First-principles data

Formula; Symmetry; System; Theory; Remark; Result
Mg2TaN3; C2/m; point defect Mo_Ta, 1 out of 6; DFT (LDA); doubtful: it includes the strain energy of another functional's geometry; substitutional energy 3.04 eV
Hf2PSe2; R-3m; two-dimensional structure, 1-layer-thick film; r²SCAN+D3(BJ); -; DOS within ~0.2 eV of EF 0.294 states/eV per atom
BeZnGe2As4; I-4; -; GAM; -; formation energy per atom 0.02 eV atom⁻¹
Sr2ZnTe2F2; P-4m2; point defect Co_Zn, 1 out of 4; LDA+U; -; "total spin moment per cell 3 μB; largest on-site spin moment 2.413 μB"
Mg2MnSe3; Cm; point defect V_Mn^{×}, relative to the pure elements, supercell of 30 atoms; DFT-r2SCAN; "not the ground state; doubtful: two programs disagree under PBEsol"; E_f 4.00 eV
ordered Hf0.5Zr0.5N(11-20) slab; P63/mmc; thickness t = 6.3 Å; DFT-HSE06; -; DOS within ~0.2 eV of EF 0.143 states/eV per atom
CsCuSe4; P212121; point defect Ar_i^{×}, cell size N_atoms = 48; DFT-HSE06; -; "theoretical widest band gap in the vicinity of the Fermi level 1.899 eV; theoretical electronic gap between occupied and empty levels 1.899 eV"
Y3CuZn2(101) slab; P4/mmm; thickness t = 13.2 Å; r²SCAN+SOC; -; work function Φ 3.52 eV
NiV2F12; P-1; sheet, 1 layer; DFT-HSE06; -; theoretical energy gap 3.32 eV
PuOF(100) slab; P4/nmm; thickness t = 5.9 Å; DFT-r2SCAN; -; theoretical energy gap 0.19 eV
Y5SnSe4; I4/m; -; DFT (LDA); doubtful: it includes the strain energy of another functional's geometry; formation energy per atom -1.71 eV atom⁻¹
CaAlAsO; P63mc; point defect Ar_i^{×}, relative to the pure elements, supercell of 32 atoms; LAK; doubtful: it includes the strain energy of another functional's geometry; E_f 4.18 eV
SrMg11Pt; P-1; point defect Pt_Mg^{×} (next to 8 Mg and 2 Pt), cell size N_atoms = 26; DFT-PBEsol; -; DOS within ~0.4 eV of EF 0.496 states/eV per atom
Ti6SnSb2(10-10) slab; P-62m; thickness t = 18.6 Å; HISS; -; theoretical energy gap 0.00 eV
CaAg2Ga2; P4/nmm; (100) surface, 6.4 Å film; GAM; -; work function Φ 3.50 eV
VNi2Ge; -; (010)-oriented film, ≈8-Å-thick layer with the outermost Ni substituted by Co, indices in the ordered crystal's lattice basis; DFT-HSE06; -; theoretical energy gap 0.00 eV
MgIn2GeO6; R3; point defect V_In^{×} (site 2 of 2), cell size N_atoms = 40; r²SCAN+D3(BJ)-ATM; -; "total spin moment per cell 3 μB; largest on-site spin moment 0.653 μB"
Cd2HgZnTe4; R3m; point defect Ga_Hg, 1 out of 4; SCAN+rVV10; doubtful: it includes the strain energy of another functional's geometry; substitutional energy 0.38 eV
SrRhZn(010) slab; Pnma; thickness t = 9.0 Å; optB88-vdW; -; work function Φ 3.31 eV
Zr2Co3Si4; P21/c; point defect Ta_Zr, 1 out of 8; DFT-r2SCAN; -; DOS within ~0.4 eV of EF 0.491 states/eV per atom
Ta5Fe; P4/mmm; -; SevenNet-l3i5 (machine-learned potential); -; volume 17.0 Å^3/atom
AuCu3; Pmmm; point defect V_Au^{×}, Au-rich limit, 32-atom supercell; DFT-PBEsol; -; E_f 1.36 eV
YCuSi(11-20) slab; P63/mmc; thickness t = 4.1 Å; DFT-HSE06; -; theoretical energy gap 0.49 eV
ordered GaSe0.25S0.75; C2/m; -; r²SCAN+D3(BJ); -; volume 22.4 Å^3/atom
ordered PbSe0.4Te0.6(100) slab; I4/mmm; thickness t = 4.5 Å; DFT (LDA); -; surface formation energy 0.32 J m⁻²
face-centered cubic Au(10-11) slab; -; thickness t = 12.1 Å; DFT-r2SCAN; -; DOS within ~0.2 eV of EF 0.289 states/eV per atom
Mg4PdBi(001) slab; C2/c; thickness t = 5.3 Å; DFT-r2SCAN; -; "mean NN distance 2.679 Å; geometric slab thickness excluding atomic radii 3.854 Å; shortest interatomic contact 2.599 Å"
Bi4V2O11; P-1; point defect v_O^{×} (site 4 of 6), cell size N_atoms = 34; DFT (LDA); -; "theoretical widest band gap in the vicinity of the Fermi level 1.485 eV; theoretical electronic gap between occupied and empty levels 1.485 eV"
CoFe; P-3m1; point defect Au_Co (site 2 of 3), 1 out of 18; DFT-PBEsol; -; "DOS within ~0.4 eV of EF 0.808 states/eV per atom; degree of spin polarisation around EF -50.90 %; total spin moment per cell 76.91 μB; largest on-site spin moment 2.743 μB"
Mg2YSnN; P4/mmm; point defect V_Sn^{×}, relative to the pure elements, supercell of 30 atoms; DFT-r2SCAN; -; E_f 3.30 eV
Ni2Cu; I41/amd; (001) surface, 15.7 Å film; DFT-r2SCAN; -; work function Φ 4.80 eV
ZrAl2Si; I4/mmm; -; DFT-HSE06; -; DOS within ~0.4 eV of EF 0.290 states/eV per atom